Simulation summary

r2SCAN+rVV10 predicts that a surface Co atom (bonded to 7 Si, and to C of the adsorbate; 0.3 Å below the adsorbate-free surface's top heavy atom) beside reacted COS (split into CO (on Co) and S (on Co and Si)) on bare CoSi2(111), ending in a Si-Co-Si trilayer (coverage 0.91 per nm²) (remark: other products may be lower) has a distance from Co to its nearest bonded Si neighbour of 2.31 Å, a distance from Co to its farthest bonded Si neighbor of 2.60 Å and a surface–adsorbate Co–C bond length of 1.74 Å.